Simulation summary

Compound & System & Functional & Remark & Result \\
\hline
Br-adsorbed NiSi(010) (10.6 atoms/nm² on the bare surface, Pnma setting with b shortest) & periodic surface cell, 1.13 nm² in area & r2SCAN+rVV10 & a rebuilt layer, which a real surface needn't reach; the starting surface has a lower form & mean Bader charge before the modification, lifted surface Si bonded to 3 Br of the added atoms 0.30 e; Bader charge after modification (mean), lifted surface Si bonded to 3 added Br 1.90 e; average length of the intact Si–Ni back bonds before surface modification (lifted surface Si bonded to 3 added Br) 2.333 angstrom; mean intact Si–Ni back-bond length after modification for a raised surface Si atom bound to 3 added Br 2.181 angstrom \\
methyl-terminated amorphous SiO2 with residual OH (2.8 Si-CH3 and 1.4 OH per nm²), a model of SiOCH & H2 adsorbed on a full inhibitor layer of HCOOH (bound by HCOOH + OH* → CHO2* + H2O; 1.4 per nm²), 1.45 nm² of surface per supercell & optB88-vdW//r2SCAN+rVV10 & r2SCAN+rVV10 missed its lab check on layers' densities and losses; one patch of a glass that a learned potential made; the slab may have a lower form & molecular ΔE_ads (negative for binding) -0.13 eV \\